First-principles data

Within r2SCAN+rVV10, Cs2EuMgSb2 in P-4m2 is found to have a total magnetic moment per atom of 0.00 Bohr magnetons per atom.

Within r2SCAN+U, CsNpO2(CO3) in P63/mmc is found to have a total magnetic moment per atom of 0.25 Bohr magnetons per atom.

MnAs2Te4 in C2/m was studied in r2SCAN+rVV10, where its total magnetic moment per atom equals 0.00 Bohr magnetons per atom.

Within r2SCAN+U, LiMn2F7 in C2/c is found to have a total magnetic moment per atom of 0.80 Bohr magnetons per atom.

Ag6NbF12 in R-3 was studied in r²SCAN, where its total magnetic moment per atom equals 0.05 Bohr magnetons per atom.

AgBi2RuO8 in Cmmm was studied in r²SCAN, where its total magnetic moment per atom equals 0.00 Bohr magnetons per atom.

Within r²SCAN, VPd3Pt in Cmcm is found to have a total magnetic moment per atom of 0.00 Bohr magnetons per atom.

Within r2SCAN+U, Pb2VO(SeO3)3 in P2_1/c is found to have a total magnetic moment per atom of 0.06 Bohr magnetons per atom.

Rb2SrPuO4 in P2/m was studied in r2SCAN+U, where its total magnetic moment per atom equals 0.00 Bohr magnetons per atom.

Within r²SCAN, Nb2CoAs in P2_1/m is found to have a total magnetic moment per atom of 0.00 Bohr magnetons per atom.

YCrO4 in I4_122 was studied in r2SCAN+U, where its total magnetic moment per atom equals 0.17 Bohr magnetons per atom.

Within r²SCAN, CaFeIrSi2 in I-4m2 is found to have a total magnetic moment per atom of 0.00 Bohr magnetons per atom.

Within r²SCAN, Mn3Pd12Ge in P4/mmm is found to have a total magnetic moment per atom of 0.93 Bohr magnetons per atom.

NbFe4Si2 in P4_2/mnm was studied in r²SCAN, where its total magnetic moment per atom equals 1.31 Bohr magnetons per atom.

Within r²SCAN, Ti2Co6C in Fm-3m is found to have a total magnetic moment per atom of 0.22 Bohr magnetons per atom.

Ba6ZnGa3 in P2_1/m was studied in r²SCAN, where its total magnetic moment per atom equals 0.00 Bohr magnetons per atom.

Within r²SCAN, Sr8RhSi2O14 in C2 is found to have a total magnetic moment per atom of 0.00 Bohr magnetons per atom.

Within r²SCAN, Sr2LaPuO6 in P2_1/c is found to have a total magnetic moment per atom of 0.00 Bohr magnetons per atom.

Within r²SCAN, Hf4NiGa in P4/mcc is found to have a total magnetic moment per atom of 0.09 Bohr magnetons per atom.

Zr5CrSb2 in I4/mcm was studied in r²SCAN, where its total magnetic moment per atom equals 0.00 Bohr magnetons per atom.

Within r²SCAN, EuAl2O(BO3)2 in R32 is found to have a total magnetic moment per atom of 0.58 Bohr magnetons per atom.

Within r2SCAN+U, BaNbV2O8 in P-3m1 is found to have a total magnetic moment per atom of 0.08 Bohr magnetons per atom.

Within r²SCAN, LiTlPdF6 in P4_2nm is found to have a total magnetic moment per atom of 0.00 Bohr magnetons per atom.

ZrCr6P4 in P-6m2 was studied in r²SCAN, where its total magnetic moment per atom equals 0.07 Bohr magnetons per atom.